[DFT-r2SCAN] MoN5W2 (space group Cmcm, no. 63): maximum on-site magnetic moment = 0.24 μB, magnetic polarization J = 0.00 T, Fermi-level spin polarization magnitude = 0.00 %, energy by which FM order is favored over the best competing order = -5 meV per magnetic atom
[DFT-r2SCAN] MgO6PtSr3 (space group R-3c, no. 167): net magnetization = 0.0 μB/atom
[r2SCAN+rVV10] InGa3Sb4 (space group P-43m): ρ_calc = 6.08 g/cm^3, energy above the lowest-energy combination of other phases = 198 meV per atom, atomisation energy per atom = 2.87 eV per atom, total density of states (TDOS) at EF = 0.23 per eV per atom
[r2SCAN+rVV10] (101)-oriented H4IrO4Th3 surface (space group P4/mmm, no. 123): γ_surf = 1.2 J/m2